First-principles data

Task: estimate the r²SCAN on HSE06 geometries result for the Te-B pair (Te_Si–B_Si) in silicon (charge 0, spin 1/2, about Cs symmetry, nucleus: Si with 4 Si at 2.35 to 2.36 Å, 5.78 Å from the atom with the most spin, mean of 4 alike) (remark: the cell is far too small for this state; sensitive to the k-mesh).
Answer: net unpaired spin inside the atomic Voronoi polyhedron 0.006 electrons